Within r²SCAN+U, infinite-layer SrCuO₂ [No. 123] is found to have a rigidity modulus of 74 GPa and a tensile modulus of 185 GPa.
Si_Sb in monoclinic Zn₂Sn₂Sb₃As [No. 5] was studied in the study of a defect (r²SCAN+rVV10, against HSE06's band edges), where its defect formation energy E_f (EF at midgap, most favorable chemical potentials) equals 0.65 eV and its defect formation energy E_f (most stable site, EF at mid-gap, growth conditions favoring the defect) equals 0.65 eV.
Within r²SCAN+rVV10, trigonal Bi₂In₂Se₅ [No. 156] is found to have a K0 of 31 GPa.
Ag40SnSi7O32 [Cm] was studied in HSEsol, where its volume per atom equals 13.9 Å3/atom.